Simulation summary

- VMo [P4/nmm]: GGA-PBEsol K_0 239 GPa